Calculated properties

monoclinic Fe$_{2}$CoNi in Cm, neutral Fe vacancy (next to 9 Fe and 3 Ni), 36-atom host supercell by r2SCAN -> electronic DOS in a window of about ±0.4 eV centered on the Fermi energy 0.894 states/eV per atom, degree of spin polarisation around E$_{F}$ -68.16 %, total magnetization of the cell 70.53 μB, maximum atom-resolved spin moment 2.927 μB